Compound & Symmetry & Theory & Long-wavelength refractive index & High-frequency dielectric constant & Optical constant n at 589 nm & Birefringence Δn at long wavelengths & 589 nm birefringence & Optical absorption edge at 1 μm⁻¹ (direct transitions only) [eV] \\
\hline
CsNa2CrO4 & I-42m & r²SCAN+U shifted to the HSE06 gap & 1.76 & 3.11 & 1.80 & 0.013 & 0.023 & 4.23 \\